{"formula": "amorphous SiO2 of ordinary density, built by bond switching", "case": "one Kr atom, at one cell's bottleneck, in a ring of 8 Si and 8 O atoms, centred 2.04 Å from the nearest atom of the undisturbed glass, closest contact Kr to O 2.70 Å, at the transition state", "xc": "r²SCAN+rVV10", "remark": "the glass is a bond-switching model", "Bader topological charge of Kr [e]": 0.02, "largest shift in position of a host atom [Å]": 0.70, "energy cost of deforming the glass [eV]": 0.93}